Computed values

According to LAK on r²SCAN geometries, an O atom (bonded to 1 In, 1 Ga and 1 Zn; 3.28 Å from the defect) at an O vacancy holding one H (charge -1; as H on metal; the missing O was bonded to 1 In, 1 Ga and 2 Zn; nearest metals Zn at 1.6 Å, Zn at 1.9 Å, Ga at 2.2 Å, In at 2.6 Å and Ga at 3.0 Å) in amorphous InGaZnO4 quenched at 3 K/ps (remark: such values missed their lab check; a learned potential made the glass; metals trap two of the electrons, and in HSE06 such forms are almost never as stable as charge +1) has an electric quadrupole coupling constant C_Q of the O-17 nucleus of 3.25 MHz.